Computed values

Compound & Space group & Case & Method & Remark & Result \\
\hline
B-tantalum pentoxide & - & C substitutional on Ta & r2SCAN & this charge state isn't settled & local moment on the C atom (charge +2, in its PAW sphere) 0.00 μB \\
rhombohedral lithium niobate & No. 161 & interstitial C & r2SCAN & the spin is unsure; a lower state may be missing; this charge state isn't settled & local moment on the C atom (charge +3, in its PAW sphere) 0.01 μB \\
orthorhombic hafnium oxide (HfO$_2$) & No. 29 & C substitutional on Hf & r2SCAN & the spin is unsure & local moment on the C atom (charge +3, in its PAW sphere) 0.00 μB; local moment on the C atom (charge -3, in its PAW sphere) 0.37 μB \\
indium phosphide (InP) & - & interstitial C & r²SCAN+rVV10 & the spin is unsure; a lower state may be missing; this charge state isn't settled & local moment on the C atom (charge 0, in its PAW sphere) 0.48 μB \\
paratellurite (tellurium dioxide) & - & interstitial C & r2SCAN & the spin is unsure; a lower state may be missing; this charge state isn't settled & local moment on the C atom (charge -1, in its PAW sphere) 0.26 μB \\